Q: What does PBEsol on HSE06 geometries give for P on N's site next to interstitial H in wurtzite GaN in P63mc (charge 0, spin 1/2, about Cs symmetry, nucleus: Ga with 3 N at 1.92 to 1.94 Å, 1 H at 2.09 Å and 1 P at 2.24 Å, 2.09 Å from the atom with the most spin) (remark: this charge is never the stable one)?
A: The ⁶⁹Ga quadrupole coupling constant is 17.0 MHz and the net unpaired spin inside the atomic Voronoi polyhedron is 0.036 electrons.

Q: What does PBEsol on HSE06 geometries give for a Ga monovacancy (V_{Ga}) in β-gallium sesquioxide (charge -1, spin 1, on the Ga site with 4 O at a mean 1.84 Å, about C2h symmetry, nucleus: Ga with 6 O at 1.92 to 2.09 Å, 1.97 Å from the atom with the most spin, mean of 4 alike)?
A: The ⁶⁹Ga quadrupole coupling constant is 11.1 MHz and the net unpaired spin inside the atomic Voronoi polyhedron is -0.005 electrons.

Task: estimate the r2SCAN on HSE06 geometries result for Zn on Ga's site in InGaZnO4 in P2/m (Ga and Zn ordered in rows, charge +1, spin 1, about Cs symmetry, nucleus: Ga with 5 O at 1.85 to 2.15 Å, 1.93 Å from the atom with the most spin, mean of 2 alike) (remark: a mean over unlike nuclei or directions; the sign means little, as η is near 1).
Answer: ⁶⁹Ga quadrupole coupling constant 11.2 MHz